First-principles data

amorphous Ta2O5 with 4.7 OH/nm², reaction [C4H9S]* + MoCl5 → Cl* + [C4H9S]MoCl4 at a full inhibitor layer of butanethiol (bound by BuSH + OH* → C4H9S* + H2O; 3.1 per nm²), 10 Pa gas pressure, 1.27 nm² cell / transition-state theory on HSE06-D3(BJ)//r²SCAN+rVV10 (remark: not checked against measurements; a higher saddle may lie on the way; from a constrained structure, not a true saddle; in the adsorbed product the ligand only bridges to the surface; one patch of a glass that a learned potential made; the products lie above the transition state; the slab has a lower form; with estimated vibrations) / log10(k_−1/s⁻¹) for the reverse step at 400 °C: 12.3
TiN (100), bare, reaction Ru(EtCp)2 → C14H17Ru* + H* (by C-H scission, on the surface's metal atoms; Ru(EtCp)2 = bis(ethylcyclopentadienyl)ruthenium) at a full inhibitor layer of acetylacetone (enol) (bound by Hacac → C5H7O2* + ½ H2; 3.4 per nm²), less one molecule per cell,, 10 Pa gas pressure, 1.78 nm² cell / transition-state theory on optB88-vdW//r²SCAN+rVV10 (remark: not checked against measurements; a product has no bond to the surface, and might desorb; its electronic state is in doubt; with estimated vibrations) / log10(k_−1/s⁻¹) for the reverse step at 250 °C: 9.4
amorphous HfO2 with 6.7 OH/nm², reaction O-H* + Ru(EtCp)2 → O-Ru(EtCp)* + EtCpH (Ru(EtCp)2 = bis(ethylcyclopentadienyl)ruthenium) at a full inhibitor layer of acetic acid (bound by AcOH + OH* → C2H3O2* + H2O; 6.7 per nm²), less one molecule per cell,, 10 Pa gas pressure, 1.19 nm² cell / transition-state theory on optB88-vdW//r²SCAN+rVV10 (remark: not checked against measurements; a surface atom is drawn up, over an unknown barrier; an unconfirmed saddle; one patch of a glass that a learned potential made; other bonds change too; with estimated vibrations) / log10(k_−1/s⁻¹) for the reverse step at 250 °C: 7.9
amorphous TiO2 with 4.1 OH per nm², carrying the product of O-H* + Ru(EtCp)2 → O-Ru(EtCp)* + EtCpH, reaction Ru(EtCp)* + H2 → RuH(EtCp)* + H* (with that H on an atom that held the fragment), 1.46 nm² cell, gas at 10 Pa / transition-state theory on HSE06-D3(BJ)//r²SCAN+rVV10 (remark: not checked against measurements; one patch of a glass that a learned potential made) / log10(k_−1/s⁻¹) for the reverse step at 250 °C: 4.4
bare Pt(111), reaction RuO4 → RuO3* + O*, 1.07 nm² cell, gas at 10 Pa / transition-state theory on r²SCAN+rVV10 (remark: this method missed its lab check on sticking probabilities; a structure isn't fully relaxed; its electronic state is in doubt) / log10(k_−1/s⁻¹) for the reverse step at 250 °C: 6.7 / log10(r_fwd / s⁻¹) per site at 250 °C, reverse reaction neglected: 4.3
amorphous SiO2 with 4.1 OH/nm², reaction OH* + MeSH → SMe* + H2O (MeSH = methanethiol), 10 Pa gas pressure, 1.45 nm² cell / transition-state theory on rev-vdW-DF2//r²SCAN+rVV10 (remark: this method missed its lab check on sticking probabilities; one patch of a glass that a learned potential made; the reference surface relaxed to a lower form; the slab has a lower form) / log10(k_−1/s⁻¹) for the reverse step at 250 °C: 5.1 / log10 of the reactive uptake coefficient at 250 °C: -15.0
clean tungsten (110) surface, reaction C4H9* + H2O → C4H10 + OH* at a full inhibitor layer of butanethiol (bound by BuSH → C4H9* + S* + ½ H2; 2.7 per nm²), 10 Pa gas pressure, 1.48 nm² cell / transition-state theory on rev-vdW-DF2//r²SCAN+rVV10 (remark: r2SCAN+rVV10 missed its lab check on layers' densities and losses) / log10(k_−1/s⁻¹) for the reverse step at 250 °C: -1.3 / Arrhenius activation energy for product desorption into the gas phase at 250 °C: 0.36 eV / log10[k_des(product) (s⁻¹)] at 250 °C: 12.6 / log10 of the reactive uptake coefficient at 250 °C: -8.0
clean molybdenum (110) surface, reaction MoO2(acac)2 → C10H13MoO6* + H* (by C-H scission; MoO2(acac)2 = bis(acetylacetonato)dioxomolybdenum), 10 Pa gas pressure, 1.54 nm² cell / transition-state theory on optB88-vdW//r²SCAN+rVV10 (remark: r2SCAN+rVV10 missed its lab check on sticking probabilities; other bonds change too) / log10(k_−1/s⁻¹) for the reverse step at 250 °C: 4.5 / log10 of the reactive uptake coefficient at 250 °C: 0.0
clean cobalt (0001) surface, reaction Ru(C6H6)(chd) → Ru(chd)* + C6H6* (Ru(C6H6)(chd) = (benzene)(1,3-cyclohexadiene)ruthenium), 10 Pa gas pressure, 0.84 nm² cell / transition-state theory on rev-vdW-DF2//r²SCAN+rVV10 (remark: this method missed its lab check on sticking probabilities; a higher saddle may lie on the way; crowded by its periodic images; the saddle may be that of another motion) / log10(k_−1/s⁻¹) for the reverse step at 250 °C: 2.8
clean ruthenium (0001) surface, reaction Ru(dmbd)(CO)3 → C9H9O3Ru* + H* (by C-H scission; Ru(dmbd)(CO)3 = tricarbonyl(2,3-dimethylbutadiene)ruthenium) at a full inhibitor layer of 3-hexyne (bound by hexyne → C6H9* + ½ H2; 3.2 per nm²), less one molecule per cell,, 10 Pa gas pressure, 1.57 nm² cell / transition-state theory on rev-vdW-DF2//r²SCAN+rVV10 (remark: not checked against measurements; a product has no bond to the surface, and might desorb; with estimated vibrations) / log10(k_−1/s⁻¹) for the reverse step at 250 °C: 11.0
bare Cu(111), reaction Hf(NEtMe)4 → C12H31HfN4* + H* (by C-H scission; Hf(NEtMe)4 = tetrakis(ethylmethylamido)hafnium) at a full inhibitor layer of ethanol (bound by EtOH → C2H5O* + ½ H2; 4.7 per nm²), less one molecule per cell,, 1.48 nm² cell, gas at 10 Pa / transition-state theory on r²SCAN+rVV10 (remark: not checked against measurements; a product has no bond to the surface, and might desorb; with estimated vibrations) / log10(k_−1/s⁻¹) for the reverse step at 250 °C: 11.4
amorphous Al2O3 with 7.2 OH/nm², reaction C3H9OSi* + H2 → C3H10OSi + H* at a full inhibitor layer of chlorotrimethylsilane (bound by SiMe3Cl + H* → SiC3H9* + HCl; 2.7 per nm²), 10 Pa gas pressure, 1.11 nm² cell / transition-state theory on rev-vdW-DF2//r²SCAN+rVV10 (remark: r2SCAN+rVV10 missed its lab check on layers' densities and losses; one patch of a glass that a learned potential made; other bonds change too; the slab has a lower form) / log10(k_−1/s⁻¹) for the reverse step at 250 °C: 7.9 / Arrhenius activation energy for product desorption into the gas phase at 250 °C: 0.96 eV / log10[k_des(product) (s⁻¹)] at 250 °C: 9.1